Computed values

SevenNet-l3i5 (machine-learned potential) predicts that S_N in LaRh₂B₂N (I4/mmm) (site fraction 1/5) has a substitution energy of 0.69 eV.
MACE-MPA-0 (machine-learned potential) predicts that S_N in LaIr₂B₂N (I4/mmm) (site fraction 1/5) has a substitution energy of 1.14 eV.
PBEsol+D3(BJ) gives Ag_Cu in L12 AuCu₃ (site fraction 1/24) (remark: doubtful: it includes the strain energy of another functional's geometry) a substitution energy of 0.35 eV.
DFT (PBEsol) gives Zn_Pd (next to 2 Pd, 6 Ru and 4 Ta) in intermetallic Ta₂Ru₃Pd₃ (Pmmm) (site fraction 1/12) a substitution energy of 0.22 eV.